{"compound": "gaseous Ga(allyl)2", "system": "name: bis(allyl)gallium", "method": "ωB97X-D3(BJ)", "Hirshfeld charge on Ga [e]": 0.31, "Hirshfeld charge on each allyl ligand [e]": -0.15, "Hirshfeld spin density on Ga": 0.67, "Hirshfeld spin population on each allyl ligand": 0.17}
{"compound": "gaseous Ga(CH2SiMe3)Cl2⁺", "system": "doublet, cation of: dichloro(trimethylsilylmethyl)gallium", "method": "ωB97X-D3(BJ)", "Hirshfeld charge on Ga [e]": 0.53, "Hirshfeld charge on the trimethylsilylmethyl ligand [e]": 0.67, "Hirshfeld charge per Cl atom [e]": -0.10, "Hirshfeld spin density on Ga": 0.10, "Hirshfeld spin population on the trimethylsilylmethyl ligand": 0.78, "Hirshfeld Nα − Nβ for each Cl atom": 0.06}
{"compound": "gaseous GaCl2(NEtMe)⁺", "system": "doublet, cation of: dichloro(ethylmethylamido)gallium", "method": "ωB97X-D3(BJ)", "Hirshfeld charge on Ga [e]": 0.63, "Hirshfeld charge per Cl atom [e]": -0.09, "net Hirshfeld charge on the ethylmethylamide ligand [e]": 0.54, "Hirshfeld spin density on Ga": 0.04, "Hirshfeld Nα − Nβ for each Cl atom": 0.00, "Hirshfeld fragment spin of the N-ethyl-N-methylamido moiety": 0.96}
{"compound": "gaseous GaMe2(PH3)⁺", "system": "singlet, cation of: dimethyl(phosphine)gallium", "method": "ωB97X-D3(BJ)", "Hirshfeld charge on Ga [e]": 0.61, "Hirshfeld charge per methyl ligand [e]": -0.03, "Hirshfeld (stockholder) charge on the phosphane ligand [e]": 0.44}
{"compound": "gaseous GaH3(PMe3)⁺", "system": "doublet, in loosely held pieces, cation of: trihydrido(trimethylphosphine)gallium", "method": "ωB97X-D3(BJ)", "Hirshfeld charge on Ga [e]": 0.35, "Hirshfeld spin density on Ga": 0.72}
{"compound": "gaseous GaCl3(PMe3)⁺", "system": "doublet, cation of: trichloro(trimethylphosphine)gallium", "method": "ωB97X-D3(BJ)", "Hirshfeld charge on Ga [e]": 0.47, "Hirshfeld charge per Cl atom [e]": -0.13, "Hirshfeld charge on the trimethylphosphine ligand [e]": 0.92, "Hirshfeld spin density on Ga": 0.06, "Hirshfeld Nα − Nβ for each Cl atom": 0.06, "Hirshfeld spin density on the trimethylphosphine ligand": 0.77}
{"compound": "gaseous GaCl(PH3)", "system": "name: chloro(phosphine)gallium", "method": "ωB97X-D3(BJ)", "Hirshfeld charge on Ga [e]": 0.23, "Hirshfeld charge on Cl [e]": -0.31, "Hirshfeld (stockholder) charge on the phosphane ligand [e]": 0.09}
{"compound": "gaseous GaMe(SH)", "system": "name: methyl(sulfanyl)gallium", "method": "ωB97X-D3(BJ)", "Hirshfeld charge on Ga [e]": 0.31, "Hirshfeld charge of the methyl ligand [e]": -0.13, "net charge on the sulfhydryl group from Hirshfeld population analysis [e]": -0.18, "Hirshfeld spin density on Ga": 0.70, "Hirshfeld-partitioned spin population of the methyl fragment": 0.16, "Hirshfeld spin population on the sulfanyl ligand": 0.14}
{"compound": "gaseous GaCl(OH)2⁺", "system": "doublet, cation of: chlorodihydroxogallium", "method": "ωB97X-D3(BJ)", "Hirshfeld charge on Ga [e]": 0.80, "Hirshfeld charge on Cl [e]": -0.02, "minimum Hirshfeld fragment charge q(OH) of one hydroxo ligand [e]": -0.10, "max q_Hirshfeld(OH ligand) [e]": 0.33, "Hirshfeld spin density on Ga": 0.02, "Hirshfeld spin density on Cl": 0.02}
{"compound": "gaseous GaMe2(iPr)", "system": "name: isopropyldimethylgallium", "method": "ωB97X-D3(BJ)", "Hirshfeld charge on Ga [e]": 0.51, "Hirshfeld charge per methyl ligand [e]": -0.17, "Hirshfeld (stockholder) charge of the propan-2-yl group [e]": -0.16}
{"compound": "gaseous Ga(CH2Ph)Cl2⁻", "system": "doublet, anion of: (benzyl)dichlorogallium", "method": "ωB97X-D3(BJ)", "Hirshfeld charge on Ga [e]": 0.16, "Hirshfeld charge on the benzyl ligand [e]": -0.37, "least positive chlorine partial atomic charge (Hirshfeld) [e]": -0.40, "most positive stockholder (Hirshfeld) charge of any Cl atom [e]": -0.38, "Hirshfeld spin density on Ga": 0.68, "Hirshfeld spin population on the benzyl ligand": 0.15}
{"compound": "gaseous GaCl3(NCMe)⁺", "system": "doublet, cation of: (acetonitrile)trichlorogallium", "method": "ωB97X-D3(BJ)", "Hirshfeld charge on Ga [e]": 0.55, "least positive chlorine partial atomic charge (Hirshfeld) [e]": -0.11, "most positive stockholder (Hirshfeld) charge of any Cl atom [e]": 0.06, "Hirshfeld charge on the acetonitrile ligand [e]": 0.43, "Hirshfeld spin density on Ga": 0.01, "least positive Hirshfeld spin population of any chlorine atom": 0.00}
{"compound": "gaseous GaMe2(NEt2)⁻", "system": "doublet, anion of: (diethylamido)dimethylgallium", "method": "ωB97X-D3(BJ)", "remark": "the ion is at best metastable", "Hirshfeld charge on Ga [e]": 0.09, "Hirshfeld charge per methyl ligand [e]": -0.33, "net Hirshfeld charge on the diethylamide ligand [e]": -0.44, "Hirshfeld spin density on Ga": 0.68, "Hirshfeld spin density on each methyl ligand": 0.1, "diethylamido ligand spin population (Hirshfeld)": 0.12}
{"compound": "gaseous GaCl(NEt2)⁺", "system": "singlet, cation of: chloro(diethylamido)gallium", "method": "ωB97X-D3(BJ)", "remark": "the ion is at best metastable", "Hirshfeld charge on Ga [e]": 0.71, "Hirshfeld charge on Cl [e]": -0.02, "net Hirshfeld charge on the diethylamide ligand [e]": 0.31}
{"compound": "gaseous GaCl3(NHMe2)⁻", "system": "doublet, anion of: trichloro(dimethylamine)gallium", "method": "ωB97X-D3(BJ)", "Hirshfeld charge on Ga [e]": 0.19, "least positive chlorine partial atomic charge (Hirshfeld) [e]": -0.45, "most positive stockholder (Hirshfeld) charge of any Cl atom [e]": -0.38, "Hirshfeld charge on the dimethylamine ligand [e]": 0.07, "Hirshfeld spin density on Ga": 0.58, "least positive Hirshfeld spin population of any chlorine atom": 0.09}
{"compound": "gaseous GaMe(OEt)⁻", "system": "singlet, anion of: ethoxo(methyl)gallium", "method": "ωB97X-D3(BJ)", "Hirshfeld charge on Ga [e]": -0.12, "Hirshfeld charge of the methyl ligand [e]": -0.38, "Hirshfeld charge on the ethoxy ligand [e]": -0.50}